{"formula": "AgHgF3", "sg": "R3c", "xc": "hybrid DFT (HSE06)", "computed least direct gap [eV]": 1.65, "computed band gap with spin-orbit coupling [eV]": 1.48}
{"formula": "Rb6K2Na3InAl4F24", "sg": "R3m", "xc": "derived from HSE06, and from the study of self-trapping (r2SCAN, with the carrier's self-interaction removed), with any spin-orbit correction", "computed band gap, with any spin-orbit shift, less the depth of the self-trapped hole's level [eV]": 2.03}
{"formula": "Y3CoI3", "sg": "I4132", "case": "nonmagnetic calculation", "xc": "r2SCAN+rVV10", "formation energy [eV/atom]": -0.98}
{"formula": "Hf3Ge2SiO12", "sg": "C2/c", "xc": "DFT (r2SCAN)", "computed band gap [eV]": 5.09}
{"formula": "AlSiAsO6", "sg": "P42nm", "xc": "DD-r2SCANH with spin-orbit coupling", "computed band gap [eV]": 6.27}
{"formula": "Mn9Cu2Al5", "sg": "P4/mmm", "case": "(101)-oriented surface", "xc": "DFT (r2SCAN)", "surface energy [J/m2]": 1.83}
{"formula": "TbEr3Br6", "sg": "P2/m", "xc": "r2SCAN+rVV10", "bulk modulus [GPa]": 14}
{"formula": "MgAl4O2N4H2", "sg": "P-3m1", "case": "(0001)-oriented surface", "xc": "r2SCAN+rVV10", "ionization energy [eV]": 1.37}
{"formula": "Cd2TaF6", "sg": "P-1", "xc": "r2SCAN+rVV10", "net magnetic moment [μB/atom]": 0.00}
{"formula": "NaYGaSbO6", "sg": "Pc", "xc": "r2SCAN+rVV10", "net magnetic moment [μB/atom]": 0.00}
{"formula": "Rb3Sr2NbO6", "sg": "C2/m", "xc": "r2SCAN+rVV10", "net magnetic moment [μB/atom]": 0.00}
{"formula": "Mg2PtGa", "sg": "Fm-3m", "case": "(311)-oriented surface", "xc": "DFT (r2SCAN)", "work function [eV]": 4.05}
{"formula": "CsNaAl2Te2S2", "sg": "C2/m", "xc": "r2SCAN+rVV10", "density [g/cm³]": 3.56, "energy above competing phases [meV/atom]": 74, "cohesive energy [eV/atom]": 3.71}
{"formula": "Ca5Sn2As6", "sg": "Pbam", "xc": "r2SCAN+rVV10", "density [g/cm³]": 4.46, "energy above competing phases [meV/atom]": -17, "cohesive energy [eV/atom]": 3.85}
{"formula": "CaPt8Zn23", "sg": "P4/mmm", "xc": "DFT (PBEsol)", "shear modulus [GPa]": 50, "Young's modulus [GPa]": 134}
{"formula": "Sc2GeSe", "sg": "P63/mmc", "case": "(10-10) surface", "xc": "DFT (r2SCAN)", "work function [eV]": 4.35}